formula & system & theory & result \\
\hline
intermediate in the aqueous cleavage of the Si-O bond of Si(OH)2F-OH by F⁻ & 3 further explicit waters, etchant at 1 mol/L, associative path; at this point: adduct & B3LYP-D4/C-PCM & Si–O distance to the leaving group 1.685 angstrom \\
the transition state in the aqueous cleavage of the Si-O bond of Si(CH3)2(OH)-OSi(OH)3 (a cluster model of a low-k organosilicate) by F⁻ & 3 further explicit waters, etchant at 1 mol/L, direct path with no adduct; at this point: Si-F forms and Si-O breaks & B3LYP-D4/C-PCM & Si–O distance to the leaving group 1.860 angstrom; magnitude of the imaginary vibrational frequency 80 cm^-1; length of the forming Si–F bond 1.763 angstrom; forming bond–leaving group bond angle 82 deg \\
TS1 for Si-O cleavage of Si(OH)3-OSi(OH)3 (SiO2 cluster model) by aqueous F⁻ & 2 further explicit waters, etchant at 1 mol/L, associative path; at this point: Si-F forms & B3LYP-D4/C-PCM & Si–O distance to the leaving group 1.648 angstrom; magnitude of the imaginary vibrational frequency 140 cm^-1; length of the forming Si–F bond 2.061 angstrom; forming bond–leaving group bond angle 86 deg \\
first transition state in the aqueous cleavage of the Si-O bond of SiF2-O in the ring SiF2O(SiH2O)4 (a cluster model of SiO2) by water (helped by H3PO4) & 3 further explicit waters, etchant at 1 mol/L, associative path; at this point: Si-O forms and H transfer & B3LYP-D4/C-PCM & Si–O distance to the leaving group 1.648 angstrom; magnitude of the imaginary vibrational frequency 484 cm^-1; length of the forming Si–O bond 1.873 angstrom; forming bond–leaving group bond angle 85 deg \\
the third transition state in the aqueous cleavage of the Si-O bond of Si(OH)3-OSi(OH)3 (a cluster model of SiO2) by HF with H3O⁺ & 3 further explicit waters, etchant at 1 mol/L, its parts already together, associative path; at this point: H transfer & B3LYP-D4/C-PCM & Si–O distance to the leaving group 1.868 angstrom; magnitude of the imaginary vibrational frequency 525 cm^-1 \\
intermediate in the aqueous cleavage of the Si-O bond of Si(OH)3-OSi(OH)3 (a cluster model of SiO2) by F⁻ with NH4⁺ & 3 further explicit waters, etchant at 1 mol/L, its parts already together, associative path; at this point: adduct & B3LYP-D4/C-PCM & Si–O distance to the leaving group 1.730 angstrom; length of the new Si-F bond 1.738 angstrom; angle between the newly formed bond and the leaving-group bond 176 deg \\
first transition state in the aqueous cleavage of the Si-O bond of Si(OSiH3)2(CH3)-OSiH3 (a cluster model of a low-k organosilicate) by water (helped by F⁻) & 3 further explicit waters, etchant at 1 mol/L, associative path; at this point: Si-O forms & B3LYP-D4/C-PCM & Si–O distance to the leaving group 1.657 angstrom; magnitude of the imaginary vibrational frequency 68 cm^-1; length of the forming Si–O bond 2.188 angstrom; forming bond–leaving group bond angle 83 deg \\
third intermediate in the aqueous cleavage of the Si-O bond of Si(OH)3-OSn(OH)3 (a cluster model of a silicate of Sn) by HF2⁻ & 3 further explicit waters, etchant at 1 mol/L, associative path; at this point: adduct & B3LYP-D4/C-PCM & Si–O distance to the leaving group 1.889 angstrom; length of the new Si-F bond 1.706 angstrom; angle between the newly formed bond and the leaving-group bond 175 deg \\
second transition state (TS2) on the pathway in which OH⁻ attacks SiF3-OSi(OH)3 (a cluster representing SiO2) in water and breaks its Si–O bond & 3 further explicit waters, etchant at 1 mol/L, associative path; at this point: Si-O forms & B3LYP-D4/C-PCM & Si–O distance to the leaving group 1.695 angstrom; magnitude of the imaginary vibrational frequency 34 cm^-1; length of the forming Si–O bond 2.730 angstrom; forming bond–leaving group bond angle 84 deg \\
protonolysis reaction SiCl4(g) + HCOOH(g) → SiCl3OCHO(g) + HCl(g) & - & ωB97X-D3(BJ) & d(Si–O) of the new bond in the first product 1.66 angstrom; Mayer bond order between the newly bonded Si and O atoms in the first product 1.15; Hirshfeld partial charge on the Si atom of the first product 0.41 e; interatomic distance R(H-Cl) of the newly created bond in the second product 1.28 angstrom; BO_Mayer(H–Cl) of the new bond in product 2 0.99 \\
first intermediate in the aqueous cleavage of the Si-O bond of SiF3-OSO2OH (a cluster model of SiO2 in sulfuric acid) by F⁻ & 3 further explicit waters, etchant at 1 mol/L, associative path; at this point: adduct & B3LYP-D4/C-PCM & Si–O distance to the leaving group 1.686 angstrom \\
the third intermediate in the aqueous cleavage of the Si-O bond of Si(OH)F2-OSiH3 (a cluster model of SiO2) by water (helped by acetic acid) & 3 further explicit waters, etchant at 1 mol/L, associative path; at this point: adduct & B3LYP-D4/C-PCM & Si–O distance to the leaving group 1.886 angstrom \\
first intermediate in the aqueous cleavage of the Si-O bond of Si(NH2)2(OH)-OSiH3 (a cluster model of silicon oxynitride) by HF & 3 further explicit waters, etchant at 1 mol/L, associative path; at this point: adduct & B3LYP-D4/C-PCM & Si–O distance to the leaving group 1.664 angstrom \\
the second transition state in the aqueous cleavage of the Si-O bond of Si(OH)3-OSiH3 (a cluster model of SiO2) by OH⁻ & 4 further explicit waters, etchant at 1 mol/L, associative path; at this point: Si-O breaks & B3LYP-D4/C-PCM & Si–O distance to the leaving group 2.241 angstrom; magnitude of the imaginary vibrational frequency 192 cm^-1 \\
fifth transition state in the aqueous cleavage of the Si-O bond of SiF3-OSiH3 (a cluster model of SiO2) by H2PO4⁻ & 3 further explicit waters, etchant at 1 mol/L, associative path; at this point: Si-O breaks & B3LYP-D4/C-PCM & Si–O distance to the leaving group 2.987 angstrom; magnitude of the imaginary vibrational frequency 58 cm^-1 \\
first intermediate in the aqueous cleavage of the Si-O bond of Si(OSiH3)2F-OSiH3 (a cluster model of SiO2) by water (helped by H2SO4) & 3 further explicit waters, etchant at 1 mol/L, its parts already together, associative path; at this point: adduct & B3LYP-D4/C-PCM & Si–O distance to the leaving group 1.642 angstrom \\